Computed values

Calculations on orthorhombic Ge4SSe3 (Pmc2_1) with rev-vdW-DF2 yield a formation enthalpy of -0.28 eV per atom.